Within r2SCAN+rVV10, LiAgH2 in P42/mcm is found to have a ΔH_f of 0.0 eV atom⁻¹.
Within r2SCAN+rVV10, hexagonal Ca2PbCl6 in P-6 is found to have a ΔH_f of -2.3 eV atom⁻¹.
trigonal K3Au(N3)2 in P-3m1 was studied in r2SCAN+rVV10, where its ΔH_f equals -0.2 eV atom⁻¹.
Within r2SCAN+rVV10, trigonal CrOF in P-3 is found to have a ΔH_f of -2.7 eV atom⁻¹.
Within r2SCAN meta-GGA, monoclinic PtRh2O4 in C2/m is found to have a ΔH_f of -0.7 eV atom⁻¹.
Within DFT (PBE), rhombohedral Y2MnRh3 in R-3m is found to have a ΔH_f of -0.6 eV atom⁻¹.
Within r2SCAN+rVV10, tetragonal Na4Ag3Cl7 in I4/mmm is found to have a ΔH_f of -1.5 eV atom⁻¹.
As measured, CdSiAs2 (I-42d) has a formation enthalpy of -74.5 kJ/mol. Within r2SCAN+rVV10, CdSiAs2 in C222 is found to have a ΔH_f of -0.2 eV atom⁻¹.
Within r2SCAN meta-GGA, orthorhombic ScOsSi in Pnma is found to have a ΔH_f of -0.8 eV atom⁻¹.
Within r2SCAN meta-GGA, rhombohedral Mn2NiPtSb2 in R3m is found to have a ΔH_f of -0.5 eV atom⁻¹.
Within r2SCAN meta-GGA, tetragonal NbO(AsO4) in P4/n is found to have a ΔH_f of -2.1 eV atom⁻¹.
BaMg5Sb4 in P-3m1 was studied in HSEsol, where its ΔH_f equals -0.7 eV atom⁻¹.
Within r2SCAN+D4, trigonal Au3IrI6 in P312 is found to have a ΔH_f of -0.1 eV atom⁻¹.
Within DFT (PBE), tetragonal Ta6Os2PdSe in P4/nmm is found to have a ΔH_f of -0.3 eV atom⁻¹.
rhombohedral Mn2FeTaO6 in R3 was studied in r2SCAN meta-GGA, where its ΔH_f equals -2.3 eV atom⁻¹.
Mg5Ni2O8 in P-1 was studied in r2SCAN+U, where its ΔH_f equals -2.3 eV atom⁻¹.
monoclinic Mg(OH)2·H2O in P21 was studied in r2SCAN+rVV10, where its ΔH_f equals -1.6 eV atom⁻¹.
Mo2SiS6 in Aem2 was studied in r2SCAN+rVV10, where its ΔH_f equals -0.9 eV atom⁻¹.
Within r2SCAN meta-GGA, NaIn2F7 in C2 is found to have a ΔH_f of -2.8 eV atom⁻¹.
triclinic K3Fe2Ge2S8 in P-1 was studied in r2SCAN meta-GGA, where its ΔH_f equals -0.9 eV atom⁻¹.
Within r2SCAN meta-GGA, monoclinic Be7B2Se10 in C2 is found to have a ΔH_f of -0.7 eV atom⁻¹.
Within r2SCAN+rVV10, tetragonal Li2CuGaP2 in I-42d is found to have a ΔH_f of -0.6 eV atom⁻¹.
double perovskite LiBa2IO6 was studied in r2SCAN meta-GGA, where its ΔH_f equals -2.0 eV atom⁻¹.
Within r2SCAN+U, monoclinic CuVF8 in C2/m is found to have a ΔH_f of -2.3 eV atom⁻¹.
Within r2SCAN+rVV10, monoclinic CsSbSe2 in C2/c is found to have a ΔH_f of -0.8 eV atom⁻¹.
Within r2SCAN meta-GGA, KAg2Bi in Cmmm is found to have a ΔH_f of -0.1 eV atom⁻¹.
Ta2Ni9Zn in I4/mmm was studied in DFT (PBEsol), where its ΔH_f equals -0.3 eV atom⁻¹.
orthorhombic KGd2CrS5 in Cmcm was studied in DFT (PBE), where its ΔH_f equals -1.5 eV atom⁻¹.
Within r2SCAN+U, FeAuF6 in Fm-3m is found to have a ΔH_f of -1.8 eV atom⁻¹.
TiCrSi in P4/nmm was studied in DFT (PBE), where its ΔH_f equals -0.5 eV atom⁻¹.
trigonal Ti10Sn7 in P-31m was studied in r2SCAN meta-GGA, where its ΔH_f equals -0.4 eV atom⁻¹.
Within r2SCAN meta-GGA, orthorhombic TiCuBe4 in Cmmm is found to have a ΔH_f of -0.2 eV atom⁻¹.